Compound & Space group & Case & Theory & Remark & Result \\
\hline
cubic HfN & No. 225 & dissolved Ir, Δμ$_{i}$ ≤ 0 and vacancy E$_{f}$ ≥ 0 as the only bounds on the rich limits, no limits from other compounds & RPBE on r²SCAN geometries & not checked against measurements & equilibrium activation energy of diffusion as an interstitial, from its most stable site (Hf-rich) 6.75 eV; equilibrium activation energy of diffusion as an interstitial, from its most stable site (N-rich) 6.61 eV \\
hexagonal TaSi$_{2}$ & No. 180 & dissolved Cr, Δμ$_{i}$ ≤ 0 and vacancy E$_{f}$ ≥ 0 as the only bounds on the rich limits, no limits from other compounds & PBEsol on r²SCAN geometries & not checked against measurements; this route is in doubt & equilibrium activation energy of diffusion as an interstitial, from its most stable site (Ta-rich) 3.78 eV; equilibrium activation energy of diffusion as an interstitial, from its most stable site (Si-rich) 5.53 eV \\
cubic RuSi & No. 221 & dissolved Ga, Δμ$_{i}$ ≤ 0 and vacancy E$_{f}$ ≥ 0 as the only bounds on the rich limits, no limits from other compounds & r²SCAN & not checked against measurements; this route is in doubt & equilibrium activation energy of diffusion as an interstitial, from its most stable site (Ru-rich) 8.26 eV; equilibrium activation energy of diffusion as an interstitial, from its most stable site (Si-rich) 7.99 eV \\
Mo3Si & Pm-3n & dissolved Cr, rich limits set by the pure elements or spontaneous vacancies, ignoring other compounds & optB86b-vdW on r²SCAN geometries & not checked against measurements & equilibrium activation energy of diffusion as an interstitial, from its most stable site (Mo-rich) 6.17 eV; equilibrium activation energy of diffusion as an interstitial, from its most stable site (Si-rich) 6.57 eV \\